Simulation summary

Compound, Space group, System, Method, Remark, Isotropic hyperfine parameter A_iso of ¹⁴N [MHz], ¹⁴N anisotropic hyperfine constant b (A∥ = a + 2b) [MHz], Quadrupolar coupling constant CQ for nitrogen-14 [MHz], ηQ, N↑ − N↓ in the atom's Voronoi cell [electrons], s contribution to the site's PAW-sphere spin magnetisation [electrons]
β-Si3N4, P6_3/m, "defect pair of a vacant silicon site and a carbon substitutional on silicon (VSi–CSi), charge 0, spin 1, about C1 symmetry, nucleus: N with 2 Si at 1.70 to 1.72 Å, with the most spin", HSE06, the ground state is unsure, 21.1, 17.8, 4.26, 0.60, 0.758, 0.024